DFT results

At the harmonic transition-state theory on optB88-vdW//rev-vdW-DF2 level, the reaction CN* → C* + N* on Al-terminated Al3Ti(110) (remark: the same calculation in rev-vdW-DF2 missed its lab check on barriers) shows a log10 k_fwd (s⁻¹) at 200 °C of 3.5, a log10 k_fwd (s⁻¹) at 300 °C of 5.2, a log10 k_fwd (s⁻¹) at 400 °C of 6.4 and a base-10 logarithm of the per-site reverse rate constant in s⁻¹ at 300 °C and unit coverages of 0.9.
According to r²SCAN+rVV10, rutile-phase TiO₂ containing 4 Ga and 4 Ta in place of Ti atoms per 8 formula units (lowest arrangement found, stress-free, space group P-421m, the ideal rutile cell's axes a ≤ b) (remark: this method missed its lab check; undoped rutile TiO2 comes out much too soft) has a polar soft-mode frequency ωSM along a of 105 cm-1, a soft-mode frequency ωs in the b direction of 105 cm-1, a soft TO mode frequency for E ∥ c of 293 cm-1, a soft-mode fraction of the ionic dielectric constant along a of 0.21, a relative weight of the soft mode in the phonon part of the permittivity (E ∥ b) of 0.21 and a soft-mode fraction of the ionic dielectric constant along c of 0.32.
At the optB88-vdW//r²SCAN+rVV10 level, the reaction O-H* + HfCp2Me2 → O-Hf(C5H5)Me2* + CpH (HfCp2Me2 = bis(cyclopentadienyl)dimethylhafnium) on amorphous Ta2O5 with 4.7 OH per nm² (1.27 nm² cell) (remark: not checked against measurements; one patch of a glass that a learned potential made; the slab has a lower form) shows an adsorbed-product state energy with respect to the isolated reactants of -1.55 eV, an energy of the separated products relative to the separated reactants of -0.67 eV, a ΔEr for non-interacting reactants going to non-interacting products, with the surface annealed of -0.87 eV and a gaseous product desorption energy of 0.87 eV.
According to r²SCAN + a Boltzmann size-effect model, L21 ScCu₂In ((111) top surface, current along [10-1], single crystal with fully diffuse surfaces) (remark: not checked against measurements; its bulk resistivity comes from a calculation that missed its lab check) has a ρ_film (5 nm, 295 K) of 31.4 μΩ-cm, a ρ_film (10 nm, 295 K) of 22.6 μΩ-cm and a ρ_film (20 nm, 295 K) of 18.0 μΩ-cm.
According to r²SCAN+rVV10, the reaction N2(g) → N2* (addition to dangling bonds; one N atom bonds to each site) at two neighbouring atoms of a step's edge (bare C and bare C) on otherwise H-covered 4H-SiC(0001) with bilayer steps (2.62 nm² cell) has a ZPE correction to the adsorption energy of the unreacted adsorbed state of 0.01 eV and a zero-point energy correction to the reaction energy from the separated reactants to the product of 0.10 eV.
At the ωB97M-V//r²SCAN+rVV10 level, the reaction Al* + 3 F* + 2 HI(g) → Al vacancy + AlFI2(g) + 2 HF(g) at a top Al atom (originally bonded to 2 O and 2 F) on amorphous Al₂O₃ film surface carrying 7.2 fluorine atoms per nm² (1.11 nm² cell) (remark: r2SCAN+rVV10 missed its lab check on which materials etch; one patch of a glass that a learned potential made; the surface is metastable, as it has a lower form) shows a ΔE_rxn per atom removed (overall reaction) of 3.81 eV.
According to r²SCAN+rVV10, 1,2,4-triazole adsorbed on a-SiO₂ with a surface OH coverage of 4.1 per nm² (1.45 nm² cell) (remark: not checked against measurements; one patch of a glass that a learned potential made; the slab has a lower form) has an energy change on adsorption of the intact molecule (negative if bound) of -1.26 eV.
According to HSE06 on r²SCAN geometries, an In atom (neighbours O at 2.07, 2.10, 2.12, 2.26 and 2.36 Å; H at 1.87 Å; nearest metal Ga at 3.04 Å; 1.87 Å from the defect) at interstitial H (charge -1; as H on metal; nearest metals In at 1.9 Å, In at 2.0 Å, In at 2.4 Å, Ga at 2.7 Å and Ga at 3.2 Å) in non-crystalline In-Ga oxide of metal composition In:Ga = 2:1 (remark: such values missed their lab check, which had only other elements; a learned potential made the glass; usually not the lowest form at this charge) has a ¹¹⁵In quadrupolar coupling constant C_Q of 126 MHz and an EFG tensor asymmetry of 0.60.
According to ωB97M-V//ωB97X-D3(BJ), Br atom loss from gaseous IrClBr to form IrCl (remark: not checked against measurements; includes a large, rough spin-orbit shift) has a bond dissociation energy at 0 K of 3.31 eV.
At the r2SCAN level, a Zn atom (neighbours O at 1.98, 2.01 and 2.02 Å; H at 1.69 Å; nearest metal Zn at 2.79 Å; 1.68 Å from the defect) at an O vacancy holding one H (charge -1; as H on metal; the missing O was bonded to 4 Zn; nearest metals Zn at 1.8 Å, Zn at 1.9 Å, Zn at 2.1 Å, Zn at 2.7 Å and Zn at 3.1 Å) in non-crystalline In-Zn oxide of metal composition In:Zn = 1:5 (remark: such values missed their lab check; a learned potential made the glass; it may ionize in a larger cell; metals trap two of the electrons, and in HSE06 such forms are almost never as stable as charge +1) shows a C_Q (e²qQ/h) of ⁶⁷Zn of 13.6 MHz and an EFG tensor asymmetry of 0.34.
According to HSE06 (partly with r²SCAN force constants) + T-matrix and Boltzmann transport, Sb on a lattice site in C (carbon) [Fd-3m] (neutral, 1 unpaired electron) (remark: the same calculation in r2SCAN missed its lab check; leaves out scattering by the defect's spin or reorientation; rough, as it's largely extrapolated to long waves; rough, as its electronic state depends on the k-points; the force constants are rough) has a κph (T = 300 K, n_def = 1 × 10²¹ cm⁻³) of 106 W/mK.
According to ωB97M-V/C-PCM//B3LYP-D4, hydrolytic cleavage of the tin–oxygen bond of the SnO₂ model compound Sn(OH)₃-OSn(OH)₃ by H2O in an aqueous medium (no further explicit waters, etchant at 1 mol/L, hydrolysis) (remark: this method missed its lab check; includes the metal's uptake of water; the metal may hold too few waters; forms with a further bridge, which can be much lower, were left out) has a Gibbs free energy of the reactant complex relative to the separated reactants at 25 °C of -18.3 kJ/mol, a relative Gibbs free energy of the Sn–O cleavage TS at 25 °C (separated reactants = 0) of 21.1 kJ/mol and a Gibbs free energy change from the separated reactants to the product complex at 25 °C of 27.6 kJ/mol.
According to HSE06-D3(BJ)//r²SCAN+rVV10, the reaction MoO2Br2 → MoO2Br* + Br* (opening one of the surface's Si-Si bonds) on Si(100)-(2×1), with one H on each dimer atom (1.18 nm² cell) (remark: r2SCAN+rVV10 missed its lab check on barriers; a lower path may exist) has an activation barrier from the adsorbed state of 1.78 eV and a transition-state energy referenced to the reactants at infinite separation of 1.07 eV.
At the optB88-vdW//r²SCAN+rVV10 level, the reaction O-H* + Ru(EtCp)2 → O-Ru(EtCp)* + EtCpH (Ru(EtCp)2 = bis(ethylcyclopentadienyl)ruthenium) at a full inhibitor layer of acetic acid (bound by AcOH + OH* → C2H3O2* + H2O; 3.4 per nm²), less one molecule per cell, on amorphous WO₃ with 4.1 OH/nm² (model of the native oxide on W) (1.46 nm² cell) (remark: not checked against measurements; one patch of a glass that a learned potential made; the separated products may be too high) shows an energy of the separated products relative to the separated reactants of 0.79 eV.
At the r²SCAN+rVV10 level, AlN (wurtzite), Sc content 8.33% of cation sites (stress-free, one quasi-random Al44Sc4N48 cell, uniform polarization reversal through the layered hexagonal structure) (remark: not checked against measurements) shows an energy barrier to polarisation reversal, ΔEb of 182.9 meV per formula unit and an end-point energy difference of the switching path (final minus initial) at fixed dopant arrangement of 0.0 meV per formula unit.
At the r2SCAN level, an O atom (bonded to 1 Ga and 2 Zn; 3.39 Å from the defect) at an O vacancy (charge +2; the missing O was bonded to 2 Ga and 1 Zn; nearest metals Zn at 2.7 Å, Ga at 2.7 Å, Ga at 3.1 Å, Zn at 3.7 Å and Ga at 3.8 Å) in non-crystalline Ga-Zn oxide of metal composition Ga:Zn = 1:1 (remark: not checked against measurements; a learned potential made the glass; without the cell's charged background, about 0.2 eV higher per unit of positive charge; with the core hole its sign may differ) shows an initial-state oxygen 1s core-electron binding energy minus its mean value in the film without defects of -0.10 eV and an initial-state O 1s core-level binding energy shift relative to the same atom in the defect-free structure of 0.21 eV.
According to r²SCAN on HSE06 geometries, an Ag-for-Ga substitution in InGaZnO₄ (indium gallium zinc oxide) [P2/m] (Ga and Zn ordered in rows, charge +1, spin 1/2, about Cs symmetry, nucleus: O with 2 Ga at 1.89 to 1.91 Å and 1 Zn at 2.02 Å, 2.62 Å from the atom with the most spin, mean of 2 alike) has a ¹⁷O quadrupole coupling constant of 4.50 MHz and a local spin population from Voronoi analysis of 0.037 electrons.
At the r²SCAN+rVV10 on rescaled PBEsol geometries level, the step along [1-10] on the (110) surface of WSi2 (C11b structure, unreconstructed, one layer high, from the vicinal (1 1 -1) surface with terraces 7.8 Å wide, second lowest-energy edge termination in PBEsol at midway chemical potentials, whose least coordinated atom is Si with 5 neighbours, stoichiometric) (remark: this method missed its lab check; the unreconstructed terrace may be unstable against steps) shows a formation energy per step-edge period of 509 meV and a step energy per unit length of 112.1 meV/Å.
According to B2GP-PLYP-D3(BJ)//ωB97X-D3(BJ), the gas-phase dissociative electron attachment e⁻ + AsHMe → AsH⁻ + CH3 (remark: not checked against measurements) has a thermodynamic threshold (T = 0 K) of 1.46 eV.
According to r²SCAN+rVV10, the reaction Si-O + H2O → Si-OH + H-O of one molecule with one Si-O bond in a-Zn₂SiO₄ (mean over 3 typical bonds) (remark: barely checked against measurements; a learned potential made the glass; probably about 0.2 eV too low, to judge by coupled cluster on molecules; the search is unsure in glasses with a metal; at some sites the attacked bond doesn't fully break; includes the molecule's move from another atom, where it may react more easily) has an activation energy relative to the molecule's lowest-energy state next to the bond of 1.43 eV.
According to r²SCAN+rVV10, ruthenium cluster (n = 5) on a bare TaC(100) substrate (lowest form found, unreacted with the surface) (remark: this method missed its lab check) has a binding energy per atom relative to isolated adatoms (positive = bound) of 0.83 eV, an energy to remove one atom from the cluster as an isolated adatom of 1.21 eV, an energy per metal atom referenced to the bulk phase of the metal of 1.23 eV, an average energy per atom needed to remove all atoms of the cluster from the surface to vacuum as free atoms of 5.44 eV and a dissociation energy into adsorbed 3-atom and 2-atom clusters of 1.11 eV.
At the r2SCAN level, an extra Ca atom in organosilicate glass (SiCOH) with one methyl group to each Si (charge 0, mean over cells' lowest sites) (remark: not checked against measurements; the glass is a bond-switching model) shows a solution energy relative to bulk Ca of 0.00 eV and a formation energy with μ_Ca set to the energy of an isolated Ca atom of -2.10 eV.
At the ωB97M-V//ωB97X-D3(BJ) level, the gas-phase dissociation SiH2Me⁺ → SiHMe + H⁺ (remark: not checked against measurements) shows a D(0 K) of 9.00 eV.
According to PBEsol, the band of the wag of NH2 bonded to Al and N (one mode per cell) at the reacting site after the step N2H4(g) → N2H3* + H* (at two bonded surface atoms (bare Al and bare N)) on clean AlN(10-10) (1.2 nm² cell) (remark: not checked against measurements; the product may have lower forms) has a surface-normal component of the infrared intensity per cell of 31 km/mol.